DFT results

We ran HSE06 ΔSCF on r²SCAN geometries on a Ga atom (neighbours O at 1.82, 1.83 and 1.85 Å; H at 1.63 Å; nearest metal Zn at 2.70 Å; 1.63 Å from the defect) at an O vacancy holding two H (charge +2; as one H on metal and a hydroxyl; the missing O was bonded to 1 In, 1 Ga and 1 Zn; nearest metals Zn at 1.9 Å, Ga at 2.0 Å, In at 2.5 Å, Ga at 2.7 Å and Ga at 3.1 Å) in amorphous-phase InGaZnO4 (remark: not checked against measurements; a learned potential made the glass; without the cell's charged background, about 0.2 eV higher per unit of positive charge) and found that its core-level Ga 2p binding-energy shift (relative to its element's mean in the defect-free film) is 0.20 eV.

We ran RPBE//rev-vdW-DF2 on HCN adsorbed on Ru(0001) precovered with 7.9 F per nm² (1.02 nm² cell) (remark: the same calculation in rev-vdW-DF2 missed its lab check on clean surfaces) and found that its adsorption energy (negative if bound) is -0.27 eV and its change in adsorption energy from the clean surface (positive if weaker) is 0.95 eV.

When the reaction [C4H10O3P]H* + Hf(NMe2)4 → [C4H10O3P]Hf(NMe2)3* + HNMe2 (Hf(NMe2)4 = tetrakis(dimethylamido)hafnium) at a full inhibitor layer of butylphosphonic acid (bound by BuPO3H2 + OH* → PC4H10O3* + H2O; 4.5 per nm²), less one molecule per cell, on hydroxylated monoclinic ZrO2(-111), with 4.5 bridging OH per nm² (1.33 nm² cell, gas at 10 Pa) is calculated with transition-state theory on HSE06-D3(BJ)//r²SCAN+rVV10 (remark: not checked against measurements; a chelated product may be lower; from a constrained structure, not a true saddle; the reference layer relaxed to a lower form; the top may be a constrained point on the way into the layer; with estimated vibrations), the log10 of the net rate per site in s⁻¹, ignoring competing reactions (150 °C) is -0.2, the log10 of the net rate per site in s⁻¹, ignoring competing reactions (250 °C) is -1.8 and the log10 of the net rate per site in s⁻¹, ignoring competing reactions (350 °C) is -2.8.

When an unsupported orthorhombic SnO2(100) film (α-PbO2 type, Pbcn, 6 cation layers) (orientation given in the axes of a 4.7 × 5.7 × 5.2 Å cell, both faces clean) is calculated with r²SCAN+rVV10 (remark: not checked against measurements), the effective coordination number in cation layer 1 (counted from the surface, mean of both faces) is 4.9, the effective coordination number in cation layer 2 (counted from the surface, mean of both faces) is 5.9 and the effective coordination number in cation layer 3 (counted from the surface, mean of both faces) is 6.0.

We ran DFT (LDA) on Sr-substituted polar orthorhombic Hf0.25Zr0.75O2 with Sr on 3.12% of cation sites and 1.56% of the O sites vacant to compensate it (0 GPa, Zr24Hf7SrO63 quasirandom supercell, single configuration, single domain, 1-axis on the long axis, 3-axis on the polarization vector as defined from cubic fluorite) (remark: not checked against measurements) and found that its elastic constant C44 is 85 GPa, its elastic constant C55 is 86 GPa and its elastic constant C66 is 119 GPa.

When W(110) with adsorbed CH3CH2OH is calculated with r²SCAN+rVV10//rev-vdW-DF2 (remark: the same calculation in rev-vdW-DF2 missed its lab check), the adsorption energy (negative if bound) is -1.13 eV and the formation energy (against CH4(g), H2O(g) and H2(g)) is 0.71 eV.

We ran optB88-vdW//rev-vdW-DF2 on atomic N adsorbed on Ni-terminated δ-Ni2Si(100) (axes b < a < c) (remark: the same calculation in rev-vdW-DF2 missed its lab check) and found that its formation energy (against NH3(g) and H2(g)) is 0.90 eV.

We ran transition-state theory on r²SCAN+rVV10 on the reaction Hf(NMe2)4 → C8H23HfN4* + H* (by C-H scission; Hf(NMe2)4 = tetrakis(dimethylamido)hafnium) at a full inhibitor layer of acetylacetone (enol) (bound by Hacac → C5H7O2* + H*; 2.6 per nm²) on bare C54-TiSi2(001) (1.57 nm² cell, gas at 10 Pa) (remark: not checked against measurements; the slab has a lower form; with estimated vibrations) and found that its Arrhenius activation energy of the reaction from the adsorbed state (250 °C) is 1.81 eV, its log10 of the prefactor of the reaction from the adsorbed state in s⁻¹ (250 °C) is 8.1, its log10 of the rate constant of the reaction from the adsorbed state in s⁻¹ (250 °C) is -9.3 and its log10 of the reaction probability per collision (250 °C) is -22.5.

When an Al atom (bonded to 3 O at 1.73 to 1.87 Å and 1 Al at 2.58 Å; 1.2 Å from the defect's centre; 3.8 Å into the amorphous Al2O3 from the interface) at an O vacancy (charge 0; 4.4 Å into the amorphous Al2O3 from the interface) in a stack of amorphous Al2O3 on amorphous SiO2 is calculated with PBEsol ΔSCF on HSE06 geometries (remark: atoms' shifts narrowly missed their lab check; one small model of the interface; includes a wider rearrangement of the stack; atoms move off their sites; the frozen core made Al's shifts 12% off in test molecules), the core-level Al 2p binding-energy shift (relative to the same atom without the defect) is -0.28 eV, the initial-state part of the Al 2p shift (relative to the same atom without the defect) is 0.24 eV and the final-state (screening) part of the Al 2p shift (relative to the same atom without the defect) is -0.52 eV.

When a vacancy of O in θ-Al2O3 (C2/m) (charge +1, spin 1/2, on the O site with 3 Al at a mean 1.83 Å, about Cs symmetry, nucleus: O with 3 Al at 1.74 to 1.89 Å, 1.74 Å from the atom with the most spin, mean of 2 alike) is calculated with DFT-HSE06 (remark: this charge is never the stable one), the isotropic ¹⁷O hyperfine coupling a is -28.5 MHz, the axial ¹⁷O hyperfine coupling b (A∥ = a + 2b) is -6.04 MHz, the quadrupole coupling eQVzz/h of ¹⁷O is 4.00 MHz, the field-gradient asymmetry η is 0.36, the net spin on the atom (in its Voronoi cell) is 0.038 electrons and the net s spin on the atom (in its PAW sphere) is 0.003 electrons.

We ran r²SCAN+rVV10 on PH3 adsorbed on Ge(100)-(2×1) with one OH and one H per dimer, all OH on the same side of the row (molecularly adsorbed at 0.78 per nm²) (remark: not checked against measurements) and found that its adsorption energy (negative if bound) is -0.34 eV.

When the elementary step MoO2Br2* → MoO2Br* + Br* on O-covered Mo(110) with 10.7 preadsorbed O atoms per nm² (simulation cell of 1.12 nm² in the surface plane) is calculated with optB88-vdW//rev-vdW-DF2 (remark: the same calculation in rev-vdW-DF2 missed its lab check on clean surfaces' barriers; the layer has a lower arrangement that the search missed; the barrier may be too high, as the path starts above the reactants' lowest state; the layer rearranges into a higher form than its reference, and a lower one may exist), the energy of the transition state relative to the gas-phase reactant is -2.23 eV and the energy of the transition state less that on the clean surface, both relative to the gas is 2.89 eV.